{"compound": "monoclinic hafnium dioxide", "system": "Be hopping between interstitial positions, path: the lowest for long-range travel along one line, charge +2", "method": "r²SCAN", "remark": "not checked against measurements", "migration barrier [eV]": 0.60}
{"compound": "diffusion of the interstitial N in bulk L12 Al3Sc", "method": "PBEsol", "remark": "not checked against measurements", "migration barrier [eV]": 1.10}
{"compound": "Al-site vacancy at the Al-terminated surface of the CsCl-type ScAl(100) slab", "system": "unreconstructed surface, lowest-energy termination", "method": "PBEsol", "remark": "the same calculation in r2SCAN missed its lab check on pure metals' adatoms", "migration barrier [eV]": 1.22, "activation energy of diffusion, formation plus migration (stoichiometric crystal at 300 °C) [eV]": 1.83}
{"compound": "hexagonal gallium mononitride", "system": "Ag hopping between interstitial positions, path: the lowest for long-range travel within one plane, charge +1", "method": "PBEsol", "remark": "not checked against measurements", "migration barrier [eV]": 0.26}
{"compound": "α-aluminium oxide", "system": "Si hopping between interstitial positions, path: the lowest for long-range travel, charge +4", "method": "PBEsol", "remark": "depends on the cell's size; not checked against measurements", "migration barrier [eV]": 2.73}
{"compound": "molybdenum hemicarbide", "space_group": "Pbcn, No. 60", "system": "Ru hopping between interstitial positions, a < c < b", "method": "RPBE on r2SCAN geometries", "remark": "not checked against measurements; a lower, disordered structure isn't counted", "migration barrier (along [001]) [eV]": 0.67, "migration barrier (in all three dimensions) [eV]": 1.35, "solution energy at the highest saddle (against bulk Ru) [eV]": 5.95}
{"compound": "zincblende Si0.5Ge0.5", "space_group": "F-43m, No. 216", "system": "Mg hopping between interstitial positions, an ordered alloy, path: the lowest for long-range travel, charge +2", "method": "PBEsol", "remark": "not checked against measurements", "migration barrier [eV]": 0.89, "migration volume (positive if pressure raises the barrier) [Å³]": 4.9, "slope of the migration barrier with tensile biaxial strain in the (001) plane [meV/%]": -31, "slope of the migration barrier with tensile strain under uniaxial stress along [110] (minimum over orientations) [meV/%]": -35, "slope of the migration barrier with tensile strain under uniaxial stress along [110] (maximum over orientations) [meV/%]": 6}
{"compound": "NiSi", "space_group": "Pnma", "system": "Mg migration by the interstitial mechanism, axes b < a < c", "method": "r²SCAN", "remark": "not checked against measurements", "migration barrier (along [010]) [eV]": 1.71, "migration barrier (in all three dimensions) [eV]": 1.96, "solution energy at the highest saddle (against bulk Mg) [eV]": 4.71, "energy of the true interstitial above the lowest form, where it takes a host atom's site [eV]": 0.33, "migration barrier as a true interstitial, never resting on a host atom's site [eV]": 1.77}
{"compound": "the Mo vacancy on bcc Mo(111)", "system": "in a larger cell of 135 sites, ideal cut", "method": "r²SCAN", "remark": "this method missed its lab check on pure metals' adatoms; this ideal face wouldn't be stable in equilibrium; uses lower magnetic states in which it wasn't relaxed", "migration barrier [eV]": 1.63}
{"compound": "TiAlN2", "space_group": "I41/amd, No. 141", "system": "Ni hopping between interstitial positions, atomically ordered alloy", "method": "PBEsol on r2SCAN geometries", "remark": "not checked against measurements", "migration barrier (along [100]) [eV]": 1.25, "migration barrier (in all three dimensions) [eV]": 1.26, "solution energy at the highest saddle (against bulk Ni) [eV]": 7.24}
{"compound": "α-quartz SiO2", "space_group": "P3221", "system": "N migration by the vacancy mechanism, path: the lowest for long-range travel along one line, on O's site, paired with a vacancy of O, charge -1", "method": "PBEsol", "remark": "not checked against measurements", "migration barrier [eV]": 4.25}
{"compound": "titanium(III) nitride", "space_group": "Fm-3m, No. 225", "system": "Fe diffusing by the vacancy mechanism, on the N sublattice, in a pair with one N vacancy", "method": "optB86b-vdW on r2SCAN geometries", "remark": "not checked against measurements; activation energies built on it missed their lab check", "migration barrier (in all three dimensions) [eV]": 2.42, "top of the highest hop in which the guest moves (above the lowest guest-vacancy pair) [eV]": 0.68}
{"compound": "bixbyite yttrium(III) oxide", "system": "Mg hopping between interstitial positions, path: the lowest for long-range travel, charge +2", "method": "HSE06", "remark": "not checked against measurements", "migration barrier [eV]": 1.15}
{"compound": "dititanium nitride", "space_group": "P42/mnm, No. 136", "system": "Ta diffusing by the vacancy mechanism, on the Ti sublattice, in a pair with one Ti vacancy", "method": "optB86b-vdW on r2SCAN geometries", "remark": "not checked against measurements; activation energies built on it missed their lab check", "migration barrier (in all three dimensions) [eV]": 3.01, "top of the highest hop in which the guest moves (above the lowest guest-vacancy pair) [eV]": 3.01}
{"compound": "Al2Y", "space_group": "Fd-3m", "system": "Y vacancy", "method": "PBEsol", "remark": "the same calculation in r2SCAN missed its lab check on diffusion in compounds", "migration barrier [eV]": 0.67, "activation energy of diffusion, formation plus migration (stoichiometric crystal at 300 °C) [eV]": 2.57}
{"compound": "the Ni adatom on Al/Ni-terminated CsCl-type NiAl(110)", "system": "ideal cut", "method": "PBEsol", "remark": "the same calculation in r2SCAN missed its lab check on pure metals' adatoms", "migration barrier (along [001]) [eV]": 0.51, "activation energy of diffusion, formation plus migration (along [001], stoichiometric crystal at 300 °C) [eV]": 2.04, "migration barrier (across [001]) [eV]": 0.51, "activation energy of diffusion, formation plus migration (across [001], stoichiometric crystal at 300 °C) [eV]": 2.04}
{"compound": "fluorite-type cobalt disilicide", "system": "diffusion of Co-site Re via Co vacancies, path: the lowest for long-range travel", "method": "RPBE", "remark": "not checked against measurements", "migration barrier [eV]": 2.14, "migration volume (positive if pressure raises the barrier) [Å³]": 4.4, "slope of the migration barrier with tensile biaxial strain in the (001) plane (minimum over orientations) [meV/%]": -136, "slope of the migration barrier with tensile biaxial strain in the (001) plane (maximum over orientations) [meV/%]": 57, "slope of the migration barrier with tensile strain under uniaxial stress along [100] (minimum over orientations) [meV/%]": -67, "slope of the migration barrier with tensile strain under uniaxial stress along [100] (maximum over orientations) [meV/%]": 51}
{"compound": "elemental silicon-I", "system": "Zn hopping between interstitial positions, path: the lowest for long-range travel, charge 0", "method": "r²SCAN", "migration barrier [eV]": 0.89}
{"compound": "zincblende gallium monoarsenide", "system": "O hopping between interstitial positions, path: the lowest for long-range travel, charge 0", "method": "HSE06", "migration barrier [eV]": 1.78}
{"compound": "diffusion of the Si vacancy along the coincidence interface of tetragonal MoSi2(110) with N-terminated wurtzite AlN(000-1)", "system": "near-coincidence 4:9 cell, rotated through 0.1°, AlN layer under -2.8% and -3.1% in-plane strain", "method": "RPBE", "remark": "the same calculation in r2SCAN missed its lab check; an idealized interface", "migration barrier (along [-111]) [eV]": 1.07, "migration barrier (in the plane, perpendicular to [-111]) [eV]": 1.55, "migration barrier in the easiest direction minus the bulk's [eV]": 0.54, "migration barrier in the easiest direction minus the bulk's, plus the segregation energy [eV]": -0.75}
{"compound": "zirconium", "space_group": "P63/mmc, No. 194", "system": "Mo diffusing by the vacancy mechanism, on the Zr sublattice, in a pair with one Zr vacancy", "method": "optB86b-vdW on r2SCAN geometries", "remark": "not checked against measurements; a lower path may be missing", "migration barrier (within the (001) plane) [eV]": 0.61, "upper bound on the migration barrier (in all three dimensions) [eV]": 0.74, "top of the highest hop in which the guest moves (above the lowest guest-vacancy pair) [eV]": 0.61}
{"compound": "hexagonal lanthanum(III) oxide", "space_group": "P-3m1, No. 164", "system": "P hopping between interstitial positions, path: the lowest for long-range travel within one plane, charge -1", "method": "r²SCAN", "remark": "not checked against measurements", "migration barrier [eV]": 1.13, "migration volume (positive if pressure raises the barrier) [Å³]": 0.5, "slope of the migration barrier with tensile biaxial strain in the (001) plane [meV/%]": 134, "slope of the migration barrier with tensile strain under uniaxial stress along [100] (minimum over orientations) [meV/%]": -28, "slope of the migration barrier with tensile strain under uniaxial stress along [100] (maximum over orientations) [meV/%]": 132}
{"compound": "diffusion of the Co self-interstitial along the coincidence interface of CoAl(110) with Si-terminated 3C-SiC(111)", "system": "near-coincidence 8:11 cell, rotated through 12.4°, SiC layer under 3.1% and -3.3% in-plane strain", "method": "PBEsol", "remark": "the same calculation in r2SCAN missed its lab check; an idealized interface; not relaxed in its magnetic state; the interface was relaxed in a higher electronic state", "migration barrier (along [001]) [eV]": 2.15, "migration barrier (along [1-10]) [eV]": 2.06, "migration barrier in the easiest direction minus the bulk's [eV]": 1.62, "migration barrier in the easiest direction minus the bulk's, plus the segregation energy [eV]": -3.15}
{"compound": "ruthenium monoaluminide", "space_group": "Pm-3m, No. 221", "system": "Ni diffusing by the vacancy mechanism, on the Al sublattice, in a pair with one Al vacancy", "method": "optB86b-vdW on r2SCAN geometries", "remark": "not checked against measurements; a lower, disordered structure isn't counted; an upper bound; activation energies built on it missed their lab check", "migration barrier (in all three dimensions) [eV]": 3.11, "top of the highest hop in which the guest moves (above the lowest guest-vacancy pair) [eV]": 1.57}